First-principles data

* amorphous SiO$_{2}$ surface model (OH coverage = 4.1 nm⁻²), band of the symmetric C-H stretch of CH3 bonded to C (mixed with the antisymmetric C-H stretch of CH2 bonded to C and N; the higher in wavenumber of 2 such; one mode per cell) at the reacting site before the step (O)2Hf(NEtMe)2* + H2O → (O)2Hf(NEtMe)(OH)* + HNEtMe (earlier: Hf(NEtMe)4 binds at O-H and loses NEtMe as HNEtMe, then the grafted group loses NEtMe as HNEtMe to another O-H), supercell cross-section 1.5 nm²: r2SCAN+rVV10 (remark: one small patch, and a learned potential made the glass) d$_{avg}$ of the bonds involved in the stretching mode 1.093 angstrom, longitudinal Cartesian force constant between the bonded atoms 29.9 eV/Å², proportion of the band due to the named motion 63 %